First-principles data

With HSE06, we obtain for RbCu3O2 [P-3m1] a calculated direct gap E_g,dir of 2.859 eV.
With HSE06, we obtain for BaSr3Cl4I4 [I4mm] (on the lattice of BaSr3Cl4Br4) a calculated direct gap E_g,dir of 3.561 eV.